Computed values

trigonal hafnium zirconium nitride HfZrN (space group No. 156) / DFT (r2SCAN) / density of states within about 0.4 eV of the Fermi level: 0.663 states/eV per atom
tetragonal intermetallic Mg₄IrZn (space group No. 140), iridium-site platinum (Pt_Ir), substitution level 1/8 / DFT (PBEsol) / density of states within about 0.4 eV of the Fermi level: 0.407 states/eV per atom
tetragonal intermetallic Sr₂CaCu₂ (space group No. 127), neutral missing copper atom (v_Cu), supercell of 30 atoms / hybrid DFT (HSE06) / density of states within about 0.4 eV of the Fermi level: 0.564 states/eV per atom
tetragonal Cs₂RuCl₅Br (space group No. 107) / SCAN+rVV10 / density of states within about 0.4 eV of the Fermi level: 0.348 states/eV per atom / spin polarisation near the Fermi level: -99.73 % / largest spin moment on one atom: 1.471 μB
orthorhombic calcium lanthanum gallium nitride Ca₂LaGaN (space group No. 65) / hybrid DFT (HSE06) / density of states within about 0.4 eV of the Fermi level: 0.623 states/eV per atom
tetragonal intermetallic Rh₂PtAl (space group No. 119) / r2SCAN+rVV10 / density of states within about 0.4 eV of the Fermi level: 0.958 states/eV per atom
tetragonal intermetallic MgTiIrPt (space group No. 119) / r2SCAN+rVV10 (remark: doubtful: the average over energy may be far from the value at the Fermi level itself, and can even change the other way) / density of states within about 0.4 eV of the Fermi level: 0.315 states/eV per atom
orthorhombic intermetallic Yb₅Ag₃ (space group No. 69), neutral missing ytterbium atom (v_Yb) (site 3 of 3), supercell of 32 atoms / HSEsol / density of states within about 0.4 eV of the Fermi level: 0.515 states/eV per atom
tetragonal yttrium tantalum nitride Y₄TaN₅ (space group No. 79), nitrogen-site oxygen (O_N) (6-fold site), substitution level 1/20 / hybrid DFT (HSE06) / density of states within about 0.4 eV of the Fermi level: 0.189 states/eV per atom
hexagonal Cr₄ZnC₂P (space group No. 187) / DFT (PBEsol) / density of states within about 0.4 eV of the Fermi level: 0.887 states/eV per atom
triclinic Ir₂Cu₂S₅O (space group No. 1) / DFT (LDA) / density of states within about 0.4 eV of the Fermi level: 0.578 states/eV per atom
rhombohedral Zr₂PS₂ (space group No. 166) / HISS / density of states within about 0.4 eV of the Fermi level: 0.280 states/eV per atom
hexagonal scandium osmium germanide ScOsGe (space group No. 189), neutral osmium-on-germanium antisite defect (Os_Ge) (next to 6 Os and 3 Sc), supercell of 27 atoms / DFT (PBEsol) / density of states within about 0.4 eV of the Fermi level: 0.451 states/eV per atom
RuO2 (space group Pa-3), P substituting for Ru, 1 in 8 / r2SCAN+D3(BJ)-ATM / density of states within about 0.4 eV of the Fermi level: 0.582 states/eV per atom
monoclinic intermetallic WPt₂Al₄ (space group No. 12) / DFT (r2SCAN) / density of states within about 0.4 eV of the Fermi level: 0.577 states/eV per atom
tetragonal intermetallic PdCu₂In (space group No. 123) / r2SCAN+SOC / density of states within about 0.4 eV of the Fermi level: 0.348 states/eV per atom